DFT results

r²SCAN predicts that GaNi2Zr2 (P4/mbm) has a principal component of the electric field gradient at the zirconium site of 5.02 ×10²¹ V/m², a ηQ(Zr) of 0.83, a Zr quadrupolar coupling magnitude of 21.4 MHz, a highest NQR transition frequency for Zr of 5.81 MHz, a principal component of the electric field gradient at the nickel site of 6.57 ×10²¹ V/m² and a ηQ(Ni) of 0.18.